Calculated properties

Calculations on the phosphorus interstitial in monoclinic HfO$_2$ (defect charge +3, excluding free-carrier scattering, n$_{def}$ = 1×10²⁰ cm⁻³, cell with a < b < c) with HSE06 (partly with r2SCAN force constants) + T-matrix and Boltzmann transport (remark: the same calculation in r2SCAN missed its lab check on dopants that give free carriers; the defect's scattering is probably a little low; the host's anharmonic force constants fit less well than usual) yield a κ$_L$ along a at 300 K of 9.96 W m⁻¹ K⁻¹, a phonon thermal conductivity in the b direction at 300 K of 10.4 W m⁻¹ K⁻¹ and a lattice thermal conductivity perpendicular to the ab plane at 300 K of 8.61 W m⁻¹ K⁻¹.